{"compound": "Si3Ge5", "space_group": "R3m", "method": "r2SCAN", "lowest ω_opt(Γ) (< 0 if imaginary) [cm^-1]": 59.51, "κl,avg (300 K) [W/mK]": 41.46, "phonon thermal conductivity κph in the plane normal to c at room temperature [W/mK]": 48.79, "Tr(κL)/3 at room temperature with zero isotopic mass variance [W/mK]": 46.61}
{"compound": "Li2PbS3", "space_group": "Imm2", "method": "PET-MAD-S 1.6 (machine-learned potential)", "cell volume per atom [Å^3/atom]": 23.2}
{"compound": "MgCu2SbS4", "space_group": "I-42m", "method": "PBEsol", "density of states within about 0.2 eV of the Fermi energy [states/eV per atom]": 0.413, "modulus of rigidity (Hill average) [GPa]": 9.90, "VRH-averaged elastic modulus E [GPa]": 28.36, "elastic stiffness constant C11 [GPa]": 85.02, "elastic stiffness constant C12 [GPa]": 62.54, "elastic stiffness constant C13 [GPa]": 60.88}
{"compound": "Ba2Br2FH", "space_group": "P-4m2", "method": "PBEsol", "remark": "without LO-TO splitting", "highest optical phonon frequency at Γ [cm^-1]": 804}
{"compound": "Ba4Cl4ISb", "space_group": "Cm", "system": "+1.5% uniaxial strain along [010]", "method": "PBEsol", "total (electronic + ionic) dielectric constant": 10.0}
{"compound": "ordered HfSi0.75Ge0.25S", "space_group": "I-42m", "method": "rVV10", "lowest ω_opt(Γ) (< 0 if imaginary) [cm^-1]": 95.39}
{"compound": "AlGa2In3P6", "space_group": "Pmm2", "method": "PET-OMat-S (machine-learned potential)", "cell volume per atom [Å^3/atom]": 23.5}
{"compound": "α-magnesium chloride", "space_group": "R-3m", "system": "+1.8% shear strain between [1-100] and [11-20]", "method": "HSE06+BSE", "electron–hole binding energy of the lowest direct excitonic state [eV]": 0.629, "E_opt (first bright exciton) [eV]": 6.420, "refractive index n at 589 nm with electron-hole interaction": 1.827, "observed": "unstrained MgCl2 (R-3m): refractive index = 1.675 (at 589 nm)"}
{"compound": "AuSbSn", "space_group": "P3m1", "system": "at 1.5 GPa", "method": "HSE06", "remark": "without LO-TO splitting", "highest optical phonon frequency at Γ [cm^-1]": 135}
{"compound": "Rh9Ta2Ti", "space_group": "P-3m1", "method": "r2SCAN", "lowest ω_opt(Γ) (< 0 if imaginary) [cm^-1]": 100.2}
{"compound": "Cu2GaMg", "space_group": "P4/mmm", "system": "+3.6% shear strain between [100] and [001]", "method": "r2SCAN-L", "calculated VBM–CBM gap [eV]": 0.00}
{"compound": "ordered CdS0.5Se0.5", "space_group": "I4_1/amd", "system": "at 2 GPa", "method": "HSE06", "cell volume per atom [Å^3/atom]": 21.1}
{"compound": "Zr3Hf2AlC2", "space_group": "P3m1", "method": "PBEsol", "remark": "without LO-TO splitting", "highest optical phonon frequency at Γ [cm^-1]": 587}
{"compound": "Al2S3", "space_group": "Pbcn", "method": "MACE-MPA-0 (machine-learned potential)", "lowest ω_opt(Γ) (< 0 if imaginary) [cm^-1]": 107.1}
{"compound": "ClNa3O4Te", "space_group": "P-43m", "method": "r2SCAN", "calculated VBM–CBM gap [eV]": 3.42}
{"compound": "Br2O2SmY", "space_group": "Imma", "system": "+0.5% biaxial strain in the (001) plane", "method": "rVV10", "cell volume per atom [Å^3/atom]": 20.8}
{"compound": "ZrTi2CuN", "space_group": "P4/mmm", "method": "HSE06", "bulk modulus [GPa]": 175}
{"compound": "zincblende aluminum arsenide", "system": "-1.5% biaxial strain in the (001) plane", "method": "GLLB-SC", "calculated VBM–CBM gap [eV]": 2.33, "observed": "unstrained AlAs (zinc blende, F-43m): band gap = 2.2 eV (300 K)"}
{"compound": "CaNiZn4", "space_group": "P-6m2", "system": "on the lattice of CaNiCu4", "method": "PBEsol", "ρab (phonon-limited, 300 K) [uOhm cm]": 14.73, "ρc (phonon-limited, 300 K) [uOhm cm]": 9.574, "electron-phonon coupling parameter": 0.394, "conduction-electron mean free path at room temperature [nm]": 9.332}
{"compound": "CN2O2Y2", "space_group": "P6_3/mmc", "system": "+1.5% uniaxial strain along [0001]", "method": "PBEsol", "calculated VBM–CBM gap [eV]": 3.94}
{"compound": "HgS4Sn3", "space_group": "Cmmm", "method": "r2SCAN", "cell volume per atom [Å^3/atom]": 23.5}
{"compound": "AlAu2Y", "space_group": "Fm-3m", "system": "on the lattice of YAu2In", "method": "PBEsol", "density of states within about 0.2 eV of the Fermi energy [states/eV per atom]": 0.442, "average vF [10⁵ m/s]": 7.846}
{"compound": "BiTiZn", "space_group": "I4/mmm", "system": "+3.6% shear strain between [110] and [001]", "method": "r2SCAN", "density of states within about 0.2 eV of the Fermi energy [states/eV per atom]": 0.568, "E(ε) − E(0) [meV atom⁻¹]": 3.788, "tangential stress [GPa]": 1.648}
{"compound": "Zr3C2", "space_group": "C2/m", "system": "on the lattice of Ti3C2", "method": "r2SCAN", "calculated VBM–CBM gap [eV]": 0.00}
{"compound": "AuClCsRb", "space_group": "F-43m", "method": "PET-MAD-S 1.6+D3(BJ) (machine-learned potential)", "enthalpy of formation [eV/atom]": -1.25}
{"compound": "Ge3PbSi8", "space_group": "P3m1", "method": "PBEsol", "bulk modulus [GPa]": 77}
{"compound": "Al3As6Ga4P", "space_group": "R3m", "system": "on the lattice of In4Al3PAs6", "method": "PBEsol", "remark": "without LO-TO splitting", "highest optical phonon frequency at Γ [cm^-1]": 355}
{"compound": "AuAlSnS4", "space_group": "I-4", "method": "RPA@r2SCAN", "enthalpy of formation [eV/atom]": -0.69}
{"compound": "Cu3Pt", "space_group": "I4/mmm", "method": "LDA", "density of states within about 0.2 eV of the Fermi energy [states/eV per atom]": 0.264, "energy difference ΔE with respect to the Pm-3m phase [meV atom⁻¹]": 3.12}
{"compound": "K2MgSnSe4", "space_group": "I-4", "method": "PBEsol", "harmonic average of the effective mass of holes over crystal directions [m_e]": 0.676}
{"compound": "TaSe2H", "space_group": "R3m", "system": "on the lattice of TaS2H", "method": "LDA+SOC", "calculated VBM–CBM gap [eV]": 0.96}
{"compound": "Au2BaSeSiTe3", "space_group": "P1", "system": "-1.6% uniaxial strain along [100]", "method": "DD-r2SCANH", "calculated VBM–CBM gap [eV]": 1.62}